First-principles data

formula, system, functional, remark, stable charge q between the valence and conduction band edges of a-Si3N4 [e]
N substituting for O near the interface of SiO2 on Si3N4, "site in the amorphous SiO2 film, 0.3 Å off interface 2, CN = 2 (Si)", DFT (r2SCAN), one site in one model; shallow levels aren't counted, -1